Calculated properties

Calculations on one H2 molecule in amorphous Ta<sub>3</sub>N<sub>5</sub> network (most favorable site in one cell, center to nearest glass atom 2.44 Å before insertion, shortest contact after insertion 2.24 Å for H–N) with r²SCAN on r²SCAN+rVV10 geometries (remark: not checked against measurements; a learned potential made the glass; for the intact gas, which may also react with the glass) yield an E<sub>sol</sub> (vs. free gas, < 0 if bound) of 0.00 eV. With r2SCAN, we obtain for an interstitial Mn atom in Ti<sub>3</sub>SiC<sub>2</sub> [P6<sub>3</sub>/mmc] (remark: not checked against measurements) an E<sub>sol</sub>(Mn) vs. bulk Mn of 1.38 eV. Calculations on an interstitial Cl atom in NbC [Fm-3m] (Cl at its most stable position, relative to Cl<sub>2</sub> gas) with r²SCAN+rVV10 on rescaled r²SCAN geometries (remark: not checked against measurements; the defect's cell may have distorted, which slightly raises its energy; the small cell strains the interstitial, raising its energy) yield a solution energy E<sub>sol</sub> excluding zero-point energy of 6.53 eV and an energy of dissolution (r2SCAN ZPVE included) of 6.57 eV. Calculations on interstitial Pt in TaN [P-62m] with optB86b-vdW on r²SCAN geometries (remark: not checked against measurements; may not be converged with the cell's size; it pushes an atom of N off its site) yield an E<sub>sol</sub>(Pt) vs. bulk Pt of 7.49 eV. Calculations on one H2O molecule in amorphous Hf<sub>2</sub>Si<sub>2</sub>O<sub>5</sub>N<sub>2</sub> network (most favorable site in one cell, center to nearest glass atom 2.22 Å before insertion, shortest contact after insertion 1.61 Å for H–O) with rev-vdW-DF2 on r²SCAN+rVV10 geometries (remark: not checked against measurements; a learned potential made the glass; bonds of the glass change; for the intact gas, which may also react with the glass) yield an E<sub>sol</sub> (vs. free gas, < 0 if bound) of -1.63 eV. Calculations on an extra Rh atom in amorphous LaAlO3 (charge +3, Fermi level at mid-gap, mean over cells' lowest sites) with DD-PBE0 on r²SCAN geometries (remark: not checked against measurements; a learned potential made the glass) yield a solution energy relative to a free Rh atom of -1.68 eV. With PBEsol on r²SCAN geometries, we obtain for interstitial Y in amorphous Ta<sub>39</sub>Al<sub>14</sub>N<sub>47</sub> (optimized from starting points in the largest free-volume pockets, avg. over sites) (remark: not checked against measurements; a learned potential made the glass) an incorporation energy with respect to bulk Y of -0.64 eV. With RPBE on r²SCAN geometries, we obtain for Ca on Al's site in NiAl [Pm-3m] (rich limits set by the pure elements or spontaneous vacancies, ignoring other compounds) (remark: not checked against measurements) a Ca impurity formation energy in the Ni-rich limit, referenced to bulk Ca of 1.38 eV and a Ca impurity formation energy in the Al-rich limit, referenced to bulk Ca of 2.42 eV. With RPBE on r²SCAN geometries, we obtain for interstitial Re in amorphous Ni<sub>50</sub>Zr<sub>50</sub> (optimized from starting points in the largest free-volume pockets, avg. over sites) (remark: not checked against measurements; a learned potential made the glass) an incorporation energy with respect to bulk Re of 0.47 eV. Calculations on substitutional La on the Ni site in NiSi [Pnma] with r2SCAN (remark: not checked against measurements) yield a dissolution energy of La with elemental bulk La and Ni as reference states of 4.91 eV. Calculations on F bound to the Si vacancy in IrSi [Pnma] (F coordinated by 4 Ir, vacancy formation energy included, F referenced to F<sub>2</sub> gas and removed Si to elemental Si) with PBEsol on rescaled r²SCAN geometries (remark: not checked against measurements) yield a solution energy E<sub>sol</sub> excluding zero-point energy of 2.20 eV and an energy of dissolution (r2SCAN ZPVE included) of 2.21 eV. With HSE06 on r²SCAN geometries, we obtain for an extra Ir atom in amorphous La2Hf2O7 (charge -1, Fermi level at mid-gap, mean over cells' lowest sites) (remark: not checked against measurements; a learned potential made the glass) a solution energy relative to a free Ir atom of -3.00 eV. With r2SCAN, we obtain for substitutional Ta on the Nb site in NbAl<sub>3</sub> [I4/mmm] (chemical-potential range limited by precipitation of the pure elements or by vacancies forming spontaneously, without other compounds as competing phases) (remark: not checked against measurements) a Ta impurity formation energy in the Nb-rich limit, referenced to bulk Ta of 0.43 eV and a Ta impurity formation energy in the Al-rich limit, referenced to bulk Ta of -1.49 eV. Calculations on interstitial Mg in amorphous Ru<sub>72</sub>B<sub>28</sub> (optimized from starting points in the largest free-volume pockets, avg. over sites) with r2SCAN (remark: not checked against measurements; a learned potential made the glass) yield an incorporation energy with respect to bulk Mg of 0.72 eV. With DD-PBE0 on r²SCAN geometries, we obtain for interstitial Co in amorphous TeO<sub>2</sub> (q = +2, midgap Fermi level, mean over the most stable site in each supercell) (remark: not checked against measurements; a learned potential made the glass) a solution energy relative to a free Co atom of -4.81 eV. Calculations on substitutional Y on the Si site in Pd<sub>2</sub>Si [P-62m] (most stable of the symmetry-inequivalent sites) with RPBE on r²SCAN geometries (remark: not checked against measurements) yield a dissolution energy of Y with elemental bulk Y and Si as reference states of 0.05 eV.